Computed values

LaNi3 [R-3m]; r2SCAN meta-GGA; ΔH$_f$ -0.2 eV/atom
LiAg2Br3 [Cc]; r2SCAN+rVV10; ΔH$_f$ -0.8 eV/atom
B2F4 [P21/c]; r2SCAN+rVV10; ΔH$_f$ -2.5 eV/atom
Y2MnIr3 [P63/mmc]; r2SCAN meta-GGA; ΔH$_f$ -0.8 eV/atom
Ni$_2$O$_{15}$P$_5$ [P2/c]; r2SCAN+U; ΔH$_f$ -2.1 eV/atom
CaHgNaSb [F$\bar{4}$3m]; r2SCAN+rVV10; ΔH$_f$ -0.7 eV/atom
KTa3O6(TeO3)2 [Pbcm]; r2SCAN meta-GGA; ΔH$_f$ -2.4 eV/atom
Co$_3$In$_4$ [R$\bar{3}$m]; r2SCAN meta-GGA; ΔH$_f$ 0.1 eV/atom
Ru$_5$Ta$_4$Zn [P4/mmm]; r2SCAN meta-GGA; ΔH$_f$ -0.4 eV/atom
NdNiIn4 [Cmcm]; r2SCAN meta-GGA; ΔH$_f$ -0.5 eV/atom
Tm3Ir3Ga8 [Immm]; r2SCAN meta-GGA; ΔH$_f$ -0.7 eV/atom
Ba$_3$P$_4$Ta [Pnma]; r2SCAN+rVV10; ΔH$_f$ -1.1 eV/atom
Pd$_4$PtZn$_5$ [P4/mmm]; r2SCAN meta-GGA; ΔH$_f$ -0.6 eV/atom
ClCs$_3$I$_2$ [P$\bar{3}$m1]; r2SCAN+rVV10; ΔH$_f$ -1.9 eV/atom
AuLa$_3$Rh$_8$ [R$\bar{3}$m]; r2SCAN meta-GGA; ΔH$_f$ -0.6 eV/atom
Li3Pb2PaS6 [C2/m]; r2SCAN meta-GGA; ΔH$_f$ -1.3 eV/atom